Simulation summary

We ran DFT-PBEsol on the (110) surface of Pt5Ge (C2/m) (8.9 Å film) and found that its E_surf is 1.66 J/m^2.
When Si substituting for Pt (Si_Pt) (site 2 of 2) in D024 TiPt₃ (site fraction 1/24) is calculated with DFT (r2SCAN), the lattice parameter a is 5.546 Å, the cell length c is 9.033 Å and the per-atom volume change ΔV/V0 is -0.140 %.
We ran DFT (r2SCAN) on the (010) face of Sc₆Ir₅Pt (Cmmm) (slab thickness = 6.6 Å) and found that its ⟨dNN⟩ is 2.747 Å, its z_max − z_min of the slab's atomic positions is 4.689 Å and its closest atom–atom distance is 2.692 Å.
When the (100) face of PtNi₈ (I4/mmm) (slab thickness = 11.2 Å) is calculated with hybrid DFT (HSE06) (remark: doubtful: the cells may be in different spin or electronic states, so their differences needn't come from the stated change), the density of states within about 0.2 eV of the Fermi energy is 0.256 states/eV per atom, the spin polarization near EF is -21.92 % and the highest spin moment of any atom is 1.078 Bohr magnetons.
We ran BEEF-vdW on Os substituting for Fe (site 3 of 6) in Fe15GaAl4 (P4/mmm) (6.67% Os) and found that its density of states within about 0.4 eV of the Fermi energy is 0.679 states/eV per atom, its spin polarization near EF is -36.63 %, its net magnetic moment of the simulation cell (spin only) is 33.03 Bohr magnetons and its highest spin moment of any atom is 2.408 Bohr magnetons.
We ran MACE-MPA-0 (machine-learned potential) on B substituting for C (next to 6 Nb) in TiNb5C2N4 (P1) (1 in 8) and found that its substitution energy E_sub is -0.40 eV.
We ran DFT-PBEsol on Sn substituting for P (Sn_P) (site 3 of 3) in In₇NP₆ (Cm) (site fraction 1/12) and found that its substitution energy E_sub is 1.54 eV.
When a neutral vacant Cu site (Va_Cu) (4-fold site) in MgCu₂O₄ (Imma) (periodic cell with 28 atoms) is calculated with r2SCAN+D3(BJ)-ATM, the density of states within about 0.4 eV of the Fermi energy is 0.443 states/eV per atom, the spin polarization near EF is -54.26 %, the net magnetic moment of the simulation cell (spin only) is 2.178 Bohr magnetons and the highest spin moment of any atom is 0.702 Bohr magnetons.
We ran DFT-PBEsol on the (010) face of TiIr₂ (Cmmm) (slab thickness = 17.7 Å) and found that its density of states within about 0.2 eV of the Fermi energy is 0.732 states/eV per atom.
We ran DFT (r2SCAN) on GaAlSSe₂ (Cc) and found that its volume is 24.2 Å³/atom.
We ran DFT (r2SCAN) on the (100) face of LaNi₂SbN (Cmcm) (slab thickness = 7.5 Å) and found that its computed band gap is 0.00 eV.
When Sn₂TiTe₂Se₄ (C2/m) is calculated with mBEEF, the density of states within about 0.4 eV of the Fermi energy is 0.515 states/eV per atom.
When Sc₂S₂Se (Immm) is calculated with DFT (r2SCAN), the conduction-band effective mass is 0.49 m_0.
We ran DFT-PBEsol on the neutral N interstitial (Nᵢ) in Sc₆ZnAl₅ (Cmmm) (periodic cell with 36 atoms) and found that its density of states within about 0.4 eV of the Fermi energy is 0.486 states/eV per atom.
When Li₂CaGe (Fm3̄m) is calculated with DFT (LDA), the volume is 16.8 Å³/atom.
When a neutral Au vacancy in BaPtAuAs2 (P4/nmm) (30-atom cell) is calculated with hybrid DFT (HSE06), the density of states within about 0.4 eV of the Fermi energy is 0.296 states/eV per atom.
When the (0001) face of RhPd₂In₆ (P3̄m1) (slab thickness = 10.8 Å) is calculated with hybrid DFT (HSE06), the computed band gap is 0.00 eV.
When neutral antisite W on the Mo sublattice (W_Mo) (site 2 of 2) in WTiMo₂S₈ (P3m1) (36-atom host supercell, chemical potentials taken from the elemental phases) is calculated with MACE-MPA-0 (machine-learned potential) (remark: doubtful: it includes the strain energy of another functional's geometry), the formation enthalpy is 0.15 eV.
We ran WC on Ga₅AlN₄P₂ (R3) and found that its computed largest Eg near the Fermi energy is 0.429 eV and its computed energy gap between occupied and unoccupied states is 0.429 eV.
When a (100) thin film of Ba₂OHI (~12 Å thick, indexed on the ordered crystal's axes, outermost Ba replaced by Sr) is calculated with hybrid DFT (HSE06), the electron affinity χ is 1.32 eV.
When the (100) face of CaZn₃Al (I4mm) (slab thickness = 4.2 Å) is calculated with hybrid DFT (HSE06), the computed band gap is 0.00 eV.
We ran DFT-PBEsol on Ba substituting for Rb (Ba_Rb) in RbCaH₂F (P4/mmm) (site fraction 1/6) and found that its substitution energy E_sub is 0.00 eV.
We ran DFT (r2SCAN) on Ir substituting for vanadium (Ir_V) in scheelite-type lutetium orthovanadate (site fraction 1/4) and found that its net magnetic moment of the simulation cell (spin only) is 2 Bohr magnetons.
We ran DFT-PBEsol on Fe₇Pt₆ (R3̄m) and found that its lowest zone-centre optic mode frequency (negative when imaginary) is 52.46 1/cm.